Simulation summary

1. Sc₃AlO (space group Pm-3m), +3% (111) biaxial strain: r2SCAN meta-GGA electronic density of states near the Fermi level (within about 0.2 eV) 0.722 states/eV per atom, energy difference ΔE with respect to the unstrained lattice 20.28 meV per atom, mean in-plane stress (negative in compression) 6.235 GPa
2. TiRhCu₂Ni₂ (space group Imm2): MVS electronic density of states near the Fermi level (within about 0.2 eV) 0.740 states/eV per atom